Crystal; Symmetry; Case; Theory; Result
ZnTe; P42/mnm, tetragonal; -; PET-MAD-S 1.6+D3(BJ) (machine-learned potential); lowest optical phonon frequency at Γ (imaginary shown as negative) 18.98 cm⁻¹
FrK3I4; Cmmm, orthorhombic; -; rev-vdW-DF2; lowest optical phonon frequency at Γ (imaginary shown as negative) 23.18 cm⁻¹
ScAu4; I4/m, tetragonal; +1.6% axial strain in the [110] direction; DFT-HSE06; lowest optical phonon frequency at Γ (imaginary shown as negative) 73.14 cm⁻¹
BaRhCoP2; I-4m2; -; DFT-PBEsol; lowest optical phonon frequency at Γ (imaginary shown as negative) 92.34 cm⁻¹
In3GaP2As2; Amm2, orthorhombic; -; DFT-HSE06; lowest optical phonon frequency at Γ (imaginary shown as negative) 49.07 cm⁻¹
Mo2TaVC2; Cm, monoclinic; -; PET-OMat-S (machine-learned potential); lowest optical phonon frequency at Γ (imaginary shown as negative) 135.4 cm⁻¹
Sc2GeSe4; C2/m; -; DFT-PBEsol; lowest optical phonon frequency at Γ (imaginary shown as negative) 67.56 cm⁻¹
WMnFeAl; F-43m, cubic; under biaxial strain of +1% in the (001) plane; SevenNet-0 (machine-learned potential); lowest optical phonon frequency at Γ (imaginary shown as negative) 138.2 cm⁻¹
La2LiZnSi2; P-6m2, hexagonal; -; PET-OMAD-S (machine-learned potential); lowest optical phonon frequency at Γ (imaginary shown as negative) 45.93 cm⁻¹
WMoRuNi; Pmmm, orthorhombic; -; DFT-PBEsol; "lowest optical phonon frequency at Γ (imaginary shown as negative) 127.8 cm⁻¹; λ 0.495; electron mean free path at 300 K 7.254 nm"
Rb2AuAgSe2; C2/m, monoclinic; -; BEEF-vdW; lowest optical phonon frequency at Γ (imaginary shown as negative) 20.37 cm⁻¹
CaInAlGe2; P3m1, trigonal; -; DFT-HSE06; lowest optical phonon frequency at Γ (imaginary shown as negative) 66.15 cm⁻¹